Simulation summary

With rev-vdW-DF2, we obtain for a layer of I* adatoms on Si-terminated HfSi(210) (axis convention b < c < a) (1.07 nm² cell) (remark: not checked against measurements) a mean formation energy per adsorbate (0.9 per nm², against I2(g)) of -1.82 eV, a mean formation energy per adsorbate (1.9 per nm², against I2(g)) of -1.82 eV, a mean formation energy per adsorbate (2.8 per nm², against I2(g)) of -1.82 eV, a mean formation energy per adsorbate (3.7 per nm², against I2(g)) of -1.83 eV, a mean formation energy per adsorbate (4.7 per nm², against I2(g)) of -1.75 eV and a mean formation energy per adsorbate (5.6 per nm², against I2(g)) of -1.72 eV.

Calculations on an O atom (bonded to 2 In and 1 Ga; 3.35 Å from the defect) at interstitial H (charge +1; as a hydroxyl; nearest metals In at 2.7 Å, In at 2.8 Å, Zn at 2.9 Å, In at 3.2 Å and In at 3.6 Å) in InGaZnO4 in a low-density amorphous state at 4.75 g/cm³ with LAK on r²SCAN geometries (remark: such values missed their lab check; a learned potential made the glass; includes a lasting rearrangement of the glass; the sign means little, as η is near 1) yield a quadrupole coupling C_Q of ¹⁷O of -3.47 MHz.

With DFT-r2SCAN, we obtain for the (V_C–N_C) defect complex in 3C-SiC in F-43m, no. 216 (in its lowest form at each charge) (remark: not checked against measurements) a lowest principal value of the elastic dipole (positive if it expands the crystal) (charge 0) of -25.6 eV, a middle principal value of the elastic dipole (positive if it expands the crystal) (charge 0) of -0.9 eV and a highest principal value of the elastic dipole (positive if it expands the crystal) (charge 0) of 15.6 eV.

Calculations on Al on Hf's site next to interstitial H in HfO2 in Pca21 (in its lowest form at each charge) with DFT-HSE06 (remark: not checked against measurements) yield a change in formation energy at a hydrostatic volume change of -1.5% (charge 0) of -25 meV, a change in formation energy at a hydrostatic volume change of +1.5% (charge 0) of 9 meV, a change in formation energy at -2% biaxial strain in the (001) plane (charge 0) of -130 meV, a change in formation energy at +2% biaxial strain in the (001) plane (charge 0) of -4 meV, a change in formation energy at -1% strain under uniaxial stress along [100] (charge 0) of 51 meV and a change in formation energy at +1% strain under uniaxial stress along [100] (charge 0) of -65 meV.

With r²SCAN with semicore states, we obtain for an O atom (bonded to 1 In and 3 Zn at 1.95 to 2.16 Å) in amorphous InZnO_x (In/Zn = 1/1) (defect-free, quenched sample 4) (remark: such values missed their lab check; a learned potential made the glass) a quadrupole coupling C_Q of ¹⁷O of 2.97 MHz.

With PBE0-D3(BJ) on r²SCAN+rVV10 geometries, we obtain for the reaction Si-H + H2O → Si-OH + H2 of one molecule with one Si-H bond in a-SiC:H with 42 at.% H (modeled as Si40C44H60) (at one 1.49 Å bond picked for a low product, with the attacked Si bonded to 1 H and 3 C, and the leaving H to 1 Si) (remark: barely checked against measurements; the glass is a bond-switching model; probably about 0.2 eV too low, to judge by coupled cluster on molecules) a transition-state energy (relative to the free gas and the empty glass) of 1.58 eV and an activation barrier (from the molecule's lowest state beside the bond) of 1.94 eV.

Calculations on one He atom in Ga2O3 in the amorphous state with PBE0-D3(BJ) on r²SCAN+rVV10 geometries (remark: not checked against measurements; a learned potential made the glass) yield a solution energy at the lowest site (from the free gas, negative if bound, median over 5 cells) of 0.11 eV.

With CCSD(T)//ωB97X-D3(BJ), we obtain for the gas-phase EI fragmentation pathway AsOBr + e⁻ → AsO + Br⁺ + 2e⁻ (remark: not checked against measurements) a thermochemical threshold energy at 0 K of 14.46 eV.

With DFT-r2SCAN, we obtain for an O atom (bonded to 3 In; 3.02 Å from the defect) at an O vacancy holding one H (charge +1; as H on metal; the missing O was bonded to 2 In and 1 Ga; nearest metals Ga at 2.0 Å, In at 2.4 Å, In at 2.7 Å, In at 3.1 Å and In at 3.3 Å) in amorphous mixed oxide of indium, gallium and zinc in the atomic proportions 10:1:1 (remark: not checked against measurements; a learned potential made the glass; without the cell's charged background, about 0.2 eV higher per unit of positive charge; with the core hole its sign may differ) an initial-state O 1s binding-energy shift (relative to its element's mean in the defect-free film) of 0.31 eV and an initial-state O 1s binding-energy shift (relative to the same atom without the defect) of 0.29 eV.

Calculations on an AbA BaB AbA-stacked WS2/MoS2/WS2 heterotrilayer (sites lettered from the bottom, anions in capitals, strained to a common lattice) with HSE06 on r²SCAN+rVV10 geometries (remark: not checked against measurements) yield a computed band gap of 1.53 eV.

Calculations on the Fe_Si defect in beta-Si3N4 with r²SCAN with HSE06 band edges (remark: this method missed its lab check on levels) yield a zero phonon line (hole capture at charge -2) of 4.05 eV, a relaxation energy (hole capture at charge -2) of 0.56 eV, a mean phonon energy (hole capture at charge -2) of 113 meV, a lower bound on the Huang Rhys factor (hole capture at charge -2) of 5.0, a classical barrier to nonradiative capture (hole capture at charge -2) of 5.39 eV and an emission width at 300 K (hole capture at charge -2) of 0.60 eV.

Calculations on the Pt_i defect in polar orthorhombic ZrO2 with r²SCAN with HSE06 band edges (remark: a lower state may be missing; the guest may have taken a host atom's site; spin-orbit coupling matters here, and is left out; less sure for a partly filled d or f shell; the host's gap may be too narrow) yield a transition level above valence band (0/-2) of 3.61 eV and a transition level below conduction band (0/-2) of 1.89 eV.

With DFT (LDA), we obtain for a rutile TiO2 supercell (8 formula units) containing 1 interstitial H plus 1 Al substituting for Ti (lowest arrangement found, (101) film clamped to the lattice of MoO2, space group P1, the ideal rutile cell's axes, single domain at 0 K and fixed strain) (remark: the same calculation in r2SCAN+rVV10 missed its lab check; for one orientation of the dopants; the cell is polar, so this may be a frozen ferroelectric's response; undoped rutile TiO2 comes out much too soft) a mean static permittivity of 76.9, a static permittivity normal to the film of 77.4, a static permittivity along a of 50.8, a static permittivity along b of 62.4 and a static permittivity along c of 118.

With LAK on r²SCAN geometries, we obtain for an O atom (bonded to 1 In, 1 Ga and 2 Zn; 3.66 Å from the defect) at an O vacancy (charge +2; the missing O was bonded to 4 Zn; nearest metals Zn at 2.2 Å, Zn at 2.3 Å, Zn at 2.5 Å, Zn at 2.6 Å and Zn at 2.7 Å) in amorphous mixed oxide of indium, gallium and zinc in the atomic proportions 1:3:6 (remark: such values missed their lab check; a learned potential made the glass) a quadrupole coupling C_Q of ¹⁷O of 2.26 MHz.

With RPBE-D3//r²SCAN+rVV10, we obtain for GaMe3 adsorbed on amorphous SiO2 with 2.1 OSiMe3 and 2.1 OH per nm² (coverage 0.69 per nm², intact) (remark: not checked against measurements; distant slab atoms move, so it may depend on the cell's size; one small patch, and a learned potential made the glass; the surface is metastable, as it has a lower form) an adsorption energy (negative if bound) of -0.63 eV.

With DFT-r2SCAN, we obtain for a freestanding 1.14-nm-thick (100)-oriented thin film of Rh in Fm-3m, no. 225 (6 atomic layers, with 6.9 F atoms/nm² adsorbed in an ordered layer on the top face, 300 K, current along [001]) (remark: not checked against measurements) a ballistic conductance per width of 20.8 G₀/nm, a ballistic conductance per cross-sectional area of 1.41 ×10¹⁵ S/m², a ratio to the bulk's ballistic conductance per area of 0.593, a ratio to the bulk's conductivity (at the same constant relaxation time) of 0.374 and a ratio to the clean film's ballistic conductance (along the same crystal direction) of 0.749.

Calculations on the reaction TiBr4(g) + SiH3N(CH3)2(g) → Ti(N(CH3)2)Br3(g) + SiH3Br(g) (ligand exchange) with ωB97X-D3(BJ) yield an activation entropy at 298 K and 1 bar (from separated reactants, singlet path) of -191.9 J/(mol K) and a zero-point contribution to the activation enthalpy (from separated reactants, singlet path) of 7.0 kJ/mol.

Calculations on OH⁻ formation from gaseous Co(OH)2 by electron-induced ion-pair dissociation, leaving Co(OH)⁺ with r²SCAN-D4//ωB97X-D3(BJ) (remark: not checked against measurements) yield a thermochemical threshold energy at 0 K of 10.75 eV.

With r²SCAN+rVV10//rev-vdW-DF2, we obtain for CH3NH2 adsorbed on Ni-terminated δ-Ni2Si(100) (axes b < a < c) (remark: the same calculation in rev-vdW-DF2 missed its lab check on binding energies) a harmonic free energy of adsorption at 10 Pa (200 °C) of -0.34 eV, a harmonic free energy of adsorption at 10 Pa (300 °C) of -0.10 eV and a harmonic free energy of adsorption at 10 Pa (400 °C) of 0.13 eV.

Calculations on AlN in the flat-layer P6_3/mmc-type hexagonal structure (planarity imposed), with Zn on 8.33% and Si on 8.33% of cation sites (stress-free, one quasi-random Al40Zn4Si4N48 cell) with r²SCAN+rVV10 yield a volume per cation site of 19.48 Å³ and a c/a ratio of 1.271.

With B3LYP-D4/C-PCM, we obtain for the second transition state in the aqueous cleavage of the Si-O bond of SiF3-OAs(OH)2 (a cluster model of arsenic-doped oxide) by HF with H3O⁺ (3 further explicit waters, etchant at 1 mol/L, its parts already together, associative path; at this point: 2 H transfers) a Si-O distance (bond to the leaving group) of 1.700 Å and a magnitude of the imaginary frequency of 519 cm-1.

With transition-state theory on r²SCAN+rVV10 (no better than guessing on published processes), we obtain for the initial uptake of tricarbonyl(trimethylenemethane)ruthenium after the inhibitor butylamine (100 Pa; a full layer wherever it stays) on bare Ru(0001) against SiOCH (modelled by methylated amorphous SiO2 with 2.8 Si-CH3 and 1.4 OH per nm²) (precursor at 10 Pa) (remark: this method missed its lab check on sticking probabilities; first steps on ideal surfaces, not a film's selectivity; one patch of a glass that a learned potential made; the limits are for a further step that takes 1 s or no time; the slab may have a lower form; this approach missed its lab check on selectivity; uptake on Ru(0001) is rough; uptake on SiOCH may be too low) a lower limit of log10 of the uptake rate on Ru(0001) over that on SiOCH (250 °C) of 7.8, a lower limit of log10 of the uptake rate on Ru(0001) over that on SiOCH (350 °C) of 6.4, a upper limit of log10 of the uptake rate on Ru(0001) over that on SiOCH (250 °C) of 9.2 and a upper limit of log10 of the uptake rate on Ru(0001) over that on SiOCH (350 °C) of 9.8.

Calculations on the gas-phase ligand exchange WOF4 + AlH3 → WH(O)F3 + AlH2F with ωB97X-D3(BJ) yield a transition-state entropy at 298 K and 1 bar (relative to the separated reactants, singlet path, step 2 of 2) of -127.9 J/(mol K) and a zero-point contribution to the transition-state enthalpy (relative to the separated reactants, singlet path, step 2 of 2) of 9.4 kJ/mol.

With harmonic transition-state theory on RPBE//rev-vdW-DF2, we obtain for the reaction NbH3Cp2* → NbH2Cp2* + H* on Si-terminated NbSi2(10-12) precovered with 4.9 I per nm² (2.05 nm² cell) (remark: the barrier may be far too high, as the path may not begin at the reactant's lowest pose; the layer rearranges into a higher form than its reference, and a lower one may exist; may be too fast, as any rise to the separated fragments isn't counted) a log10 of the reaction probability per collision from the gas (300 °C, if the layer doesn't block it) of -33.7.

Calculations on an inhibitor layer of butylamine (bound by BuNH2 → C4H10N* + ½ H2) on bare Cu(111) surface (1.48 nm² cell) with RPBE//r²SCAN+rVV10 (remark: r2SCAN+rVV10 missed its lab check on layers' densities and losses) yield a reaction energy per added molecule (from 4 to 4.7 per nm²) of 1.43 eV and a reaction energy per added molecule (from 4.7 to 5.4 per nm²) of 1.69 eV.

Calculations on an ordered monolayer of the alkyne C8H6 (R-C≡CH → RCC* + ½ H2, R = phenyl) on pristine Ru(0001) (3.97 molecules per nm², 2 per cell) with r²SCAN+rVV10 on rev-vdW-DF2 geometries (remark: this kind of calculation missed its lab check; such changes were mostly too negative) yield a change in work function on coating of -1.23 eV.

Calculations on a Zn atom (bonded to 4 O; 3.98 Å from the defect) at an O vacancy (charge +2; the missing O was bonded to 4 Zn; nearest metals Zn at 2.3 Å, Zn at 2.7 Å, Zn at 2.8 Å, Zn at 3.4 Å and Zn at 3.7 Å) in amorphous GaZnO_x (Ga/Zn = 1/5) with DFT-r2SCAN (remark: not checked against measurements; a learned potential made the glass; without the cell's charged background, about 0.2 eV higher per unit of positive charge; with the core hole its sign may differ) yield an initial-state Zn 1s binding-energy shift (relative to its element's mean in the defect-free film) of 0.18 eV and an initial-state Zn 1s binding-energy shift (relative to the same atom without the defect) of -0.06 eV.

Calculations on an O atom (neighbours Zn at 2.02 Å (which has 4 O), In at 2.15 Å (5 O), In at 2.17 Å (6 O), Zn at 2.23 Å (5 O); 3.23 Å from the defect) at an O vacancy holding one H (charge +1; as H on metal; the missing O was bonded to 2 In and 2 Zn; nearest metals Zn at 1.8 Å, In at 2.1 Å, In at 2.5 Å, Zn at 2.6 Å and In at 3.1 Å) in amorphous In-Ga-Zn oxide (In:Ga:Zn = 3:1:2) with r²SCAN ΔSCF (remark: not checked against measurements; a learned potential made the glass; without the cell's charged background, about 0.2 eV higher per unit of positive charge) yield a core-level O 1s binding-energy shift (relative to its element's mean in the defect-free film) of -0.13 eV.

With LAK on r²SCAN geometries, we obtain for a Ga atom (with a share of the trapped electrons; neighbours O at 1.90, 1.98, 2.01 and 2.11 Å; nearest metal Ga at 2.61 Å; 1.56 Å from the defect) at an O vacancy (charge 0; the missing O was bonded to 3 Ga; nearest metals Ga at 1.4 Å, Ga at 1.6 Å, Ga at 2.3 Å, Ga at 3.4 Å and Zn at 3.4 Å) in amorphous Ga-Zn oxide (Ga:Zn = 2:1) (remark: such values missed their lab check; a learned potential made the glass) a quadrupole coupling C_Q of ⁷¹Ga of -11.5 MHz and a field-gradient asymmetry η of 0.47.

Calculations on Ru at the coincidence interface of Cu(111) with Ru(0001) (one solute atom per 0.72 nm², matched at 13:12 surface cells, rotated by 16.1°, Ru strained by -2.7% and -2.7%) with DFT-PBEsol (remark: the same calculation in r2SCAN missed its lab check; an idealized interface, with no sites tried inside the Ru; the conductor would break within itself first) yield a Rice-Wang change in the work of separation per solute atom (negative if embrittling) (solute on the Cu fracture surface) of 0.55 eV.

With HSE06 ΔSCF on r²SCAN+rVV10 geometries, we obtain for an N atom (bonded to 2 C and Sn; N-C 1.45 Å, N-Sn 2.04 Å) of intact adsorbed Sn(NMe2)4 on p(2×2) asymmetric-dimer reconstruction of clean Si(100) (coverage 0.85 per nm²) (remark: not checked against measurements; at best metastable, as a reacted form is lower) a core-level N 1s binding-energy shift (relative to N bonded to 2 C and Sn in gaseous Sn(NMe2)4) of -0.23 eV.

Calculations on the reactant complex of the gas-phase abstraction Mo(PhEt)2 + H → Mo(cyclo[C(CHCH3)CHCHCHCHCH])(PhEt) + H2 (doublet; PhEt: ethylbenzene) with ωB97M-V//ωB97X-D3(BJ) (remark: not checked against measurements) yield an enthalpy at 298 K relative to the separated reactants of 0.6 kJ/mol.